Calculations on the (11-20) surface of Mg2CdZnO4 (R3m) (7.8 Å film) with PBE+D3(BJ) yield an ionization potential of 5.67 eV.
Calculations on the Sn3Ge3SeS2Te3(010) surface (Cm, #8) (t_film = 18.6 Å) with r²SCAN yield an ionization potential of 4.82 eV.
With PBEsol+D3(BJ), we obtain for a sheet of Bi3SbO2S4 (remark: doubtful) an ionization potential of 5.43 eV.
With GGA-PBE, we obtain for the In3GaSb4(010) surface (Cm, #8) (t_film = 9.2 Å) an ionization potential of 4.57 eV.
Calculations on the (11-20) surface of BaAg2S2 (P-3m1) (6.5 Å film) with GGA-PBEsol yield an ionization potential of 3.94 eV.
With r²SCAN, we obtain for the Tl6TeO6(0001) surface (R-3, #148) (t_film = 11.2 Å) an ionization potential of 4.55 eV.
Calculations on the (001) surface of TiSiO4 (P2/c) (6.7 Å film) with GGA-PBE yield an ionization potential of 5.97 eV.
Calculations on the (11-20) surface of Cd5S4Se (R3m) (6.3 Å film) with GGA-PBE yield an ionization potential of 5.85 eV.
With GGA-PBEsol, we obtain for the In2AsSb(11-20) surface (P3m1, #156) (t_film = 6.7 Å) an ionization potential of 5.01 eV.
Calculations on a (100) film of In2NP (slab thickness of about 8 Å, surface indexed in the ordered cell) with r2SCAN+D4 yield an ionization potential of 5.47 eV.
With PBE0@PBE, we obtain for the (010) surface plane of ZrO2 (zirconium dioxide) (Pnma, #62) (t_film = 3.4 Å) an ionization potential of 8.76 eV.
With r2SCAN+D3(BJ), we obtain for a sheet of Mg4I5Br3 (Cm, #8) (thickness 1 layer) an ionization potential of 6.77 eV.
Calculations on the trirutile-type magnesium tantalate(001) surface (t_film = 18.4 Å) with RPBE yield an ionization potential of 7.27 eV.
Calculations on a sheet of Ga2TeSe (R3m, #160) (layer count 3) with r2SCAN+D3(BJ) (remark: doubtful) yield an ionization potential of 4.60 eV.
Calculations on a sheet of Al5InGa2Se8 with GGA-PBE (remark: doubtful) yield an ionization potential of 5.81 eV.
Calculations on the MgZnO2(11-20) surface (R3m, #160) (t_film = 8.2 Å) with GGA-PBE yield an ionization potential of 5.53 eV.
With GGA-PBEsol, we obtain for a sheet of SnSb2Te4 an ionization potential of 4.89 eV.
Calculations on a sheet of Sc4SeTeS4 with GGA-PBE (remark: doubtful) yield an ionization potential of 5.57 eV.
With r²SCAN, we obtain for the wurtzite cadmium oxide(10-10) surface (t_film = 6.2 Å) an ionization potential of 6.00 eV.
Calculations on the Cd2Zn3S3Te2(11-20) surface (R3m, #160) (t_film = 6.3 Å) with GGA-PBE yield an ionization potential of 5.51 eV.
With r²SCAN, we obtain for a sheet of SnGeSe4 an ionization potential of 6.01 eV.
In the lab, SiO2 (amorphous) shows an ionisation energy of 9.4 eV. With PBE+D3, we obtain for the (110) surface plane of SiO2 (silica) (I-4, #82) (t_film = 12.5 Å) an ionization potential of 8.11 eV.
With DFT-LDA, we obtain for a sheet of BiSbS3 (R3m, #160) (layer count 2) (remark: doubtful) an ionization potential of 6.01 eV.
Calculations on a sheet of Ge2Al2S5 (P-3m1, #164) (thickness 1 layer) with MS2 yield an ionization potential of 5.51 eV.
With GGA-PBEsol, we obtain for the KTiPBr(11-20) surface (R3m, #160) (t_film = 3.8 Å) an ionization potential of 3.10 eV.
With GGA-PBEsol, we obtain for the (101) surface plane of cooperite (platinum(II) sulfide) (t_film = 12.2 Å) an ionization potential of 5.44 eV.
Calculations on the (11-20) surface of PbCdSTe (R3m) (6.4 Å film) with GGA-PBEsol yield an ionization potential of 5.09 eV.
When InP (F-43m) is measured, the ionisation energy is 5.7 eV (photoemission threshold). With r²SCAN, we obtain for the (10-10) surface of wurtzite InP (P63mc) (7.1 Å film) an ionization potential of 5.40 eV.
Calculations on a sheet of In4Te2SeS (Cm) (2 layers) with r2SCAN+D3(BJ) (remark: doubtful) yield an ionization potential of 5.24 eV.
With GGA-PBE, we obtain for a neutral Se monovacancy in a sheet of BiSbSeTe2 (35 atoms per supercell) an ionization potential of 4.61 eV.
With r²SCAN, we obtain for the cubic boron nitride(110) surface (t_film = 3.8 Å) an ionization potential of 6.48 eV.
Calculations on the zinc-blende SiGe(110) surface (H-capped slab of thickness 6.0 Å) with PW91 yield an ionization potential of 4.70 eV.